crystal & system & functional & remark & result \\
\hline
freestanding (110)-oriented tetragonal ZrO$_{2}$ (P42/nmc) thin film with a thickness of 6 cation layers & indexed on a 3.6 × 3.6 × 5.2 Å cell, in-plane lattice relaxed, with areas as cut, bare & r²SCAN+rVV10 & this method missed its lab check & (d_1,2 − d$_{bulk}$)/d$_{bulk}$ for cation planes numbered from the surface (mean over both sides of the slab) 3.3 %; (d_2,3 − d$_{bulk}$)/d$_{bulk}$ for cation planes numbered from the surface (mean over both sides of the slab) 1.7 %; (d_3,4 − d$_{bulk}$)/d$_{bulk}$ for cation planes numbered from the surface (mean over both sides of the slab) 1.2 % \\
vacuum-separated Hf$_{0.5}$Zr$_{0.5}$O$_{2}$ (100) slab containing 6 cation layers and constructed from the monoclinic structure (space group P21/c) & Hf and Zr in alternate planes, with 2 HCl taken up on each face per 27 Å² cell & r²SCAN+rVV10 & not checked against measurements & (d_1,2 − d$_{bulk}$)/d$_{bulk}$ for cation planes numbered from the surface (mean over both sides of the slab) -0.5 %; (d_2,3 − d$_{bulk}$)/d$_{bulk}$ for cation planes numbered from the surface (mean over both sides of the slab) -0.1 %; (d_3,4 − d$_{bulk}$)/d$_{bulk}$ for cation planes numbered from the surface (mean over both sides of the slab) 0.0 % \\
unsupported 4-cation-layer HfO$_{2}$ (110) slab cleaved from the centrosymmetric orthorhombic Pbcn phase & indexed on a 4.9 × 5.7 × 5.2 Å cell, with 3 H2O taken up on each face per 39 Å² cell & r²SCAN+rVV10 & not checked against measurements & (d_1,2 − d$_{bulk}$)/d$_{bulk}$ for cation planes numbered from the surface (mean over both sides of the slab) -0.1 %; (d_2,3 − d$_{bulk}$)/d$_{bulk}$ for cation planes numbered from the surface (mean over both sides of the slab) 0.1 % \\